First-principles data

- Hf4Pt4AlInSb2 [I-4, #82]: r²SCAN formation energy per atom -1.10 eV per atom
- SnZrS2Se2 [C2/m, #12]: r²SCAN+D3(BJ) formation energy per atom -1.06 eV per atom
- KIrSe2 [R-3m, #166]: MACE-MPA-0 (machine-learned potential) formation energy per atom -0.63 eV per atom
- La2Au6In [Fm-3m]: r²SCAN formation energy per atom -0.64 eV per atom
- Sn6N6TeS2 [P-31m, #162]: GGA-PBEsol formation energy per atom 0.21 eV per atom
- SrSi6 [P4/mmm, #123]: r²SCAN formation energy per atom 0.30 eV per atom
- calcium thioaluminate [I422, #97]: r²SCAN formation energy per atom -1.61 eV per atom
- Nb6Mo5Pt [Immm, #71]: PET-OMat-S (machine-learned potential) formation energy per atom -0.18 eV per atom
- Al6AsS4 [Cmcm]: GGA-PBEsol formation energy per atom -0.45 eV per atom
- La4Y2Ge3Se3 [Cm, #8]: r²SCAN+D3(BJ)+SOC (remark: doubtful: it includes the strain energy of another functional's geometry) formation energy per atom -1.67 eV per atom
- SbOBr3 [C2/m, #12]: DFT-LDA (remark: doubtful: it includes the strain energy of another functional's geometry) formation energy per atom -0.78 eV per atom
- NaYCl2Br2 [R3m, #160]: GGA-PBEsol formation energy per atom -1.96 eV per atom